DFT results

gaseous Rh(acac)(C2H4)2⁻, doublet, anion of: (acetylacetonato)bis(ethylene)rhodium by ωB97X-D3(BJ) → largest C2H4-Rh-O angle 113 degrees, O-Rh-O angle 85 degrees